DFT results

Gd3SbO3 [C2/m] was studied in r2SCAN, where its shear modulus equals 45 GPa and its Young's modulus equals 118 GPa.
Within r2SCAN+rVV10, Sn₂HfF₈ [C2/m] is found to have a computed band gap of 4.3 eV.
MnFe3Al4 [P4/mmm] was studied in r2SCAN, where its magnetisation μ0M in r2SCAN equals 0.06 T.
B2 CdSm was studied in r2SCAN, where its formation energy equals -0.4 eV/atom.
antifluorite dilithium telluride was studied in AFQMC on cohesion (against r2SCAN+rVV10), where its correction by AFQMC to the cohesive energy equals 0.02 eV per atom.
PbBa₂O₃ (011) [P2₁/c] was studied in r2SCAN, where its surface energy equals 0.3 J/m2.
Within r2SCAN, hexagonal diuranium trinitride is found to have a computed band gap of 0.0 eV.
Within r2SCAN, RuY₂ (100) [Pnma] is found to have a work function of 2.8 eV.
Sn₅Te₆ [C2/m] was studied in r2SCAN+rVV10, where its shear modulus equals 17 GPa and its Young's modulus equals 45 GPa.
Within AFQMC on cohesion (against r2SCAN+rVV10), AgSrTeF [P4/nmm] is found to have a correction by AFQMC to the cohesive energy of -0.25 eV per atom.
Within HSE06+D3, Cd3Zn2TeSe4 [P1] is found to have a bulk modulus in HSE06 of 59 GPa, a shear modulus in HSE06 of 20 GPa, a Young's modulus in HSE06 of 53 GPa, a mean sound speed of 2.071 km/s and a shear modulus of the softest plane and direction of 11.1 GPa.
Within r2SCAN, BeFe₂ (211) [I4/mcm] is found to have a surface energy of 2.6 J/m2.
Zn₅Hf₃ (112) [Cmcm] was studied in r2SCAN, where its work function equals 4.3 eV.
Zr2MoCd [Fm-3m] was studied in r2SCAN, where its formation energy equals 0.0 eV/atom.
Ni₂Ti [I4/mmm] was studied in r2SCAN+DMFT at 600 K with a fixed double counting, where its magnetic ions' share of the states at the poorer edge of the gap by DMFT, taken as 0 if there is no gap or a wide band sets it equals 0.00 %.
YIn(AsO4)2 [I-4m2] was studied in r2SCAN, where its computed band gap equals 3.4 eV.